Calculated properties

PBEsol predicts that the band of the bend of OH bonded to Hf (mixed with the Hf-O stretch of OH bonded to Hf; torsion of OH bonded to Si; one mode per cell) at the reacting site after the step Hf-O-H* + InMe3 → Hf-O-InMe2* + CH4 (earlier: HfCl4 binds at O-H and loses Cl as HCl, then H2O replaces the grafted group's Cl with OH, releasing HCl (three times)) on hydroxylated α-cristobalite SiO$_2$(101) (single silanols, 4.9 OH/nm²) (1.6 nm² surface cell) (remark: such values missed their lab check in r2SCAN+rVV10; noisy force constants; the product may have lower forms) has a harmonic wavenumber of 520 cm⁻¹.

HSE06 predicts that the (Re$_{\mathrm{Mo}}$ + H$_{\mathrm{i}}$) complex in 2H-molybdenum disulphide (P6$_3$/mmc) (2H polytype, at the measured lattice, charge 0, Cs symmetry, local vibrational mode: the 2nd highest of 3, a bend or wag of H across its bond to S) has a harmonic wavenumber of 866 cm⁻¹.

r2SCAN gives the (As$_{\mathrm{N}}$ + B$_{\mathrm{Ga}}$) complex in wurtzite gallium nitride (charge +2, C1 symmetry, local vibrational mode: the 8th highest of 8, mostly of atoms other than the defect's B, in a phonon gap) (remark: its lab check passed, but had no case like this) a harmonic wavenumber of 354 cm⁻¹ and a harmonic vibrational frequency with the defect's ¹¹B replaced by ¹⁰B of 354 cm⁻¹.

rev-vdW-DF2 predicts that the band of the O-H stretch of OH bonded to Al (one mode per cell) at the reacting site before the step O-H* + SiMe3(NMe2) → O-SiMe3* + HNMe2 on hydroxylated alpha-Al$_2$O$_3$ (1$\bar{1}$02) carrying 4.1 × 10¹⁴ terminal and 4.1 × 10¹⁴ bridging OH per cm² (1.2 nm² surface cell) (remark: such values missed their lab check in r2SCAN+rVV10) has a harmonic wavenumber of 3730 cm⁻¹.

HSE06-D3(BJ) gives the band of the C-C stretch of CH bonded to two C and Ru (mixed with the bend of CH bonded to two C and Ru; the higher in wavenumber of 2 such; 2 modes per cell) at the reacting site after the step N-H* + RuCp2 → N-Ru(C5H5)* + CpH on β-Si$_3$N$_4$(0001) covered with NH$_2$ (6.0 nm⁻²) and NH (6.0 nm⁻²) (1.5 nm² surface cell) (remark: such values missed their lab check in r2SCAN+rVV10; the product may have lower forms) a harmonic band position averaged over modes with intensities as weights of 1403 cm⁻¹.

r²SCAN+rVV10 predicts that the band of the antisymmetric deformation of CH3 bonded to C (mixed with the antisymmetric deformation of CH3 bonded to N; scissor of CH2 bonded to C and N; 7 modes per cell) at the reacting site after the step N-H* + Hf(NEtMe)4 → N-Hf(NEtMe)3* + HNEtMe on NH$_2$/H-terminated Si(100)-(2×1) (one of each per dimer, all NH$_2$ on the same side of the dimer row) (1.2 nm² surface cell) (remark: the product may have lower forms) has a harmonic band position averaged over modes with intensities as weights of 1485 cm⁻¹ and a vibrational wavenumber in the harmonic approximation with hydrogen exchanged for deuterium of 1066 cm⁻¹.

PBEsol gives the band of the skeletal bend at C bonded to two C, N and two W (mixed with the symmetric W-C stretch of C bonded to two C, N and two W; the 3rd highest in wavenumber of 3 such; one mode per cell) at the reacting site after the step aniline → NHPh* + H* (aniline dissociates at a bond to H) on clean W(110) (1.1 nm² surface cell) (remark: such values missed their lab check in r2SCAN+rVV10; the product may have lower forms) a harmonic wavenumber of 354 cm⁻¹.

rev-vdW-DF2 gives the band of the antisymmetric Si-C stretch of CH3 bonded to Si (mixed with the rock of CH3 bonded to Si; 2 modes per cell) at the reacting site after the step SiMe3(NMe2) → SiMe3* + NMe2* on clean monoclinic HfO$_2$($\bar{1}$11) surface (1.3 nm² surface cell) (remark: such values missed their lab check in r2SCAN+rVV10; the product may have lower forms) a harmonic band position averaged over modes with intensities as weights of 664 cm⁻¹.

rev-vdW-DF2 predicts that the band of the Hf-N stretch of N bonded to two C and Hf (mixed with the rock of CH3 bonded to N; symmetric N-C stretch of CH3 bonded to N; 2 modes per cell) at the reacting site after the step O-H* + Hf(NMe2)4 → O-Hf(NMe2)3* + HNMe2 on OH/H-terminated Ge(100)-(2×1) (one of each per dimer, all OH on the same side of the dimer row) (1.3 nm² surface cell) (remark: the product may have lower forms) has a harmonic band position averaged over modes with intensities as weights of 506 cm⁻¹.

r2SCAN gives Ag on Zn's site next to interstitial Li in wurtzite ZnO (P63mc) (charge +1, Cs symmetry, local vibrational mode: the 2nd highest of 5) (remark: its lab check passed, but had no case like this; may lie within the host's longitudinal optical band) a harmonic wavenumber of 598 cm⁻¹ and a vibrational frequency in the harmonic approximation with lithium-6 rather than lithium-7 in the defect centre of 607 cm⁻¹.

r2SCAN gives the N$_{\mathrm{Te}}$ defect in zinc-blende ZnTe (charge -1, Td symmetry, local vibrational mode: the 2nd highest of 2, mostly of atoms other than the defect's N) a harmonic wavenumber of 231 cm⁻¹ and a harmonic mode frequency ω (64-site supercell, Brillouin zone sampled at one point) of 231 cm⁻¹.

PBEsol at r²SCAN's lattice gives Ge on Al's site next to Si on Al's site in wurtzite AlN (P63mc) (charge -2, Cs symmetry, local vibrational mode: the only one, mainly a stretch of N-Si) a harmonic mode frequency ω (72-site supercell, Brillouin zone sampled at one point) of 1016 cm⁻¹.

r2SCAN gives the (B$_{\mathrm{Si}}$ + O$_{\mathrm{i}}$) complex in zinc-blende SiGe (an ordered alloy, charge -1, C1 but nearly Cs symmetry, local vibrational mode: the 4th highest of 6) (remark: the structure may be metastable in r2SCAN) a harmonic wavenumber of 540 cm⁻¹ and a harmonic vibrational frequency with the defect's ¹¹B replaced by ¹⁰B of 565 cm⁻¹.

r²SCAN+rVV10 gives the band of the antisymmetric C-H stretch of CH3 bonded to N (3 modes per cell) at the reacting site after the step SiMe3(NMe2) → SiMe3* + NMe2* on Mo(110) covered by half a monolayer of O in 3-fold hollow sites with (2×1) periodicity (1.1 nm² surface cell) (remark: such values missed their lab check in r2SCAN+rVV10; the product may have lower forms) a harmonic band position averaged over modes with intensities as weights of 3065 cm⁻¹, an anharmonic vibrational frequency in the Morse approximation of 2926 cm⁻¹ and a vibrational wavenumber in the harmonic approximation with hydrogen exchanged for deuterium of 2271 cm⁻¹.

r²SCAN+rVV10 gives the band of the O-H stretch of weakly hydrogen-bonded OH bonded to Ga and In (one mode per cell) at the reacting site after the step O-H* + SiH3(NiPr2) → O-SiH3* + HNiPr2 on amorphous InGaZnO4 with 6.9 OH per nm² (1.2 nm² cell) (remark: such values missed their lab check in r2SCAN+rVV10; one small patch, and a learned potential made the glass; the product may have lower forms) a harmonic wavenumber of 3673 cm⁻¹ and a vibrational wavenumber in the harmonic approximation with hydrogen exchanged for deuterium of 2674 cm⁻¹.

RPBE at r²SCAN's lattice predicts that the (B$_{\mathrm{Ga}}$ + Te$_{\mathrm{As}}$) complex in zinc-blende gallium arsenide (charge +1, C3v symmetry, local vibrational mode: the highest of 2, 2-fold degenerate) has a harmonic mode frequency ω (64-site supercell, Brillouin zone sampled at one point) of 546 cm⁻¹.

r2SCAN predicts that B on Si's site next to interstitial O in 4H-SiC (P63mc) (4H polytype, charge 0, C1 but nearly Cs symmetry, local vibrational mode: the 3rd highest of 3) (remark: may lie within the host's longitudinal optical band) has a harmonic wavenumber of 992 cm⁻¹, a harmonic vibrational frequency with the defect's ¹¹B replaced by ¹⁰B of 999 cm⁻¹, a harmonic vibrational frequency with ¹⁸O substituted for ¹⁶O at the defect O atom of 982 cm⁻¹ and a harmonic LVM frequency ω with ¹³C instead of ¹²C at one C neighbor 1.45 Å from the defect O atom of 979 cm⁻¹.

RPBE at r²SCAN's lattice gives O on P's site in zinc-blende GaP (F-43m) (charge -1, Cs symmetry, local vibrational mode: the only one) a harmonic mode frequency ω (64-site supercell, Brillouin zone sampled at one point) of 520 cm⁻¹.

rev-vdW-DF2 gives the band of the skeletal bend at N bonded to two C and two Ru (mixed with the antisymmetric Ru-N stretch of N bonded to two C and two Ru; the 2nd highest in wavenumber of 3 such; one mode per cell) at the reacting site before the step NMe2* → MeN=CH2* + H* (earlier: NMe2 is adsorbed alone) on clean Ru(0001) (1.0 nm² surface cell) (remark: such values missed their lab check in r2SCAN+rVV10) a harmonic wavenumber of 402 cm⁻¹.